amorphous Ga2O3, O atom (bonded to 3 Ga; 1.56 Å from the defect) at an O vacancy holding two H (charge +2; as one H on metal and a hydroxyl; the missing O was bonded to 4 Ga; nearest metals Ga at 1.8 Å, Ga at 2.1 Å, Ga at 2.2 Å, Ga at 2.4 Å and Ga at 3.3 Å) | r2SCAN meta-GGA (remark: such values missed their lab check; a learned potential made the glass) | ¹⁷O QCC (C_Q): 4.40 MHz | ηQ: 0.44
OH-terminated amorphous SiO₂ (4.1 OH nm⁻²), (tert-butyl)phosphine adsorbed, slab cell with a surface area of 1.45 nm² | transition-state theory on ωB97M-V//r²SCAN+rVV10 (remark: not checked against measurements; one patch of a glass that a learned potential made; the slab has a lower form) | molecular desorption activation energy from the local Arrhenius slope at 250 °C: 0.72 eV | log10 of the rate coefficient for molecular desorption in s⁻¹ at 150 °C: 8.1 | log10 of the rate coefficient for molecular desorption in s⁻¹ at 250 °C: 9.8 | log10 of the rate coefficient for molecular desorption in s⁻¹ at 350 °C: 10.9 | log10 of the rate coefficient for molecular desorption in s⁻¹ at 450 °C: 11.6
gaseous InMe(NH3)⁺, doublet, cation of: ammine(methyl)indium | ωB97X-D3(BJ) | q_Hirshfeld(In): 0.67 e | Hirshfeld charge of the methyl ligand: 0.02 e | sum of Hirshfeld atomic charges over the NH3 ligand: 0.31 e | Hirshfeld spin population on the In atom: 0.60 | Hirshfeld spin population on the methyl ligand: 0.35 | Hirshfeld spin population on the NH3 ligand: 0.05
cyclo[C(C(C)(CH₃))CHCHC(C)CHCH]* + O* → cyclo[C(C(C)(CH₃))CHCC(C)CHCH]* + OH* on Ru(101̄1) | r²SCAN+rVV10//rev-vdW-DF2 (remark: not checked against measurements) | reaction energy relative to isolated adsorbed species, without coadsorbate interactions: 0.57 eV